First-principles data

formula & symmetry & system & theory & result & experimental value \\
\hline
Cr₄CH₃ & Pm-3m & - & DFT (r2SCAN) & volume 7.7 Å³ per atom & - \\
lanthanum bismuth oxide LaBiO₂ & P6₃/mmc & spin-unpolarized & r²SCAN+rVV10 & volume 20.9 Å³ per atom & - \\
GeNbO & P2₁/c & - & DFT (r2SCAN) & formation energy -1.48 eV/atom & - \\
rhombohedral iron trifluoride & R-3c & - & r²SCAN+U & shear modulus 37 GPa; E-modulus 75 GPa & - \\
lithium iron(III) pyrophosphate & P2₁ & (100) slab & r²SCAN+U & ionization energy 7.49 eV & - \\
lanthanum manganese silicide LaMn₂Si₂ & I4/mmm & - & r²SCAN, by a search for non-collinear orders & M_tot (noncollinear) 3.96 μB per formula unit & - \\
nitronium nitrate (nitric anhydride) & P6₃/mmc & - & r²SCAN+rVV10 & computed bandgap energy 1.64 eV & - \\
Al₃CO₂ & P3 & - & r²SCAN+rVV10 & formation energy -1.85 eV/atom & - \\
CuAlSn2O6 & P1 & - & r²SCAN+rVV10 & theoretical density 6.03 g/cm³; energy above the convex hull of competing phases 66 meV atom⁻¹; cohesive energy per atom 5.23 eV/atom; density of states at the Fermi level 0.05 per eV per atom & - \\
ZrMn2FeRh4Ga2 & C2/m & - & DFT (r2SCAN) & formation energy -0.59 eV/atom & - \\
OsReCN₃ & P2₁ & - & DFT (r2SCAN) & theoretical density 13.12 g/cm³; energy above the convex hull of competing phases 572 meV atom⁻¹; cohesive energy per atom 5.74 eV/atom; density of states at the Fermi level 0.10 per eV per atom & - \\
iron indium silicide FeIn₄Si₅ & P3m1 & - & DFT (r2SCAN) & formation energy -0.03 eV/atom & - \\
sodium copper manganese selenide NaCuMnSe₂ & P3m1 & - & DFT (r2SCAN) & largest site-resolved magnetic moment 4.14 Bohr magnetons; J_s 0.00 T; min(E_non-FM) − E_FM -91 meV per magnetic atom & - \\
lithium iron telluride Li₂FeTe₂ & C2/m & - & DFT (r2SCAN) & formation energy -0.58 eV/atom & - \\
SrCo₂GeO₆ & P-31m & spin-unpolarized & r²SCAN+U & formation energy -1.87 eV/atom & - \\
CaNb2S6 & P1 & - & DFT (r2SCAN) & volume 23.3 Å³ per atom & - \\
alpha-germanium(IV) nitride & - & - & DFT (r2SCAN) & formation energy -0.16 eV/atom & Ge3N4 (phase not stated): formation enthalpy = -65.3 kJ/mol (298 K) \\
Nb-Ni-Cu compound Nb₆NiCu & Pm-3 & (210) slab & DFT (r2SCAN) & surface energy γ 2.43 J/m2 & - \\
Sr₂LaMnGeF₅ & P6₃mc & - & r²SCAN+U & theoretical density 4.81 g/cm³; energy above the convex hull of competing phases 95 meV atom⁻¹ & - \\
MgNb2RuSe6 & C2/m & - & DFT (r2SCAN) & volume 21.7 Å³ per atom & - \\
Co3Se4 & P-31m & (11-22) surface & DFT (r2SCAN) & work function φ 5.30 eV & - \\
zinc-blende CoO & F-43m & - & r²SCAN+U & largest site-resolved magnetic moment 2.44 Bohr magnetons; J_s 0.00 T; min(E_non-FM) − E_FM -90 meV per magnetic atom & CoO (Fm-3m): ordered moment = 3.8 μB (for Co, bulk) \\
ZrSbN3 & R3c & - & DFT (r2SCAN) & formation energy -0.49 eV/atom & - \\
cesium barium bromide Cs₂BaBr₄ & I-42d & - & DFT (r2SCAN) & bulk modulus B 18 GPa & - \\
Cu2GeMoO6 & Ima2 & - & DFT (r2SCAN) & formation energy -1.49 eV/atom & - \\
InSiS & R3m & - & r²SCAN+rVV10 & magnetization M 0.00 μB/atom & - \\
cadmium tantalum nitride Cd₂TaN₃ & Cmc2₁ & - & B3LYP & computed smallest direct band-gap energy E_g,dir 3.25 eV; computed band gap in the presence of spin-orbit coupling 2.57 eV; theoretical density 7.80 g/cm³; energy above the convex hull of competing phases 173 meV atom⁻¹ & - \\
lutetium nickel chromium oxide Lu₂NiCrO₆ & P2₁/c & - & r²SCAN+U & magnetization M 0.00 μB/atom & - \\
Mg-Co-Ni compound MgCoNi & Imma & (010) slab & DFT (r2SCAN) & surface energy γ 1.87 J/m2 & - \\
tulameenite (FePt₂Cu) & - & double counting: fixed, bands: r2scan, kelvin: 600 & r²SCAN+DMFT at 600 K with a fixed double counting, paramagnetic & DMFT gap in the paramagnetic phase 0.0 eV; maximum single-axis long-lived local moment of the paramagnetic phase from DMFT 2.78 Bohr magnetons; largest DMFT instantaneous local moment m_inst along the spin quantisation axis 2.95 Bohr magnetons & - \\
Mn9Ga5Al2 & P4/mmm & - & DFT (r2SCAN) & magnetization M 0.00 μB/atom & - \\
calcium manganese tungsten oxide Ca₂MnWO₆ & P2₁/c & - & r²SCAN+U & shear modulus 70 GPa; E-modulus 180 GPa & - \\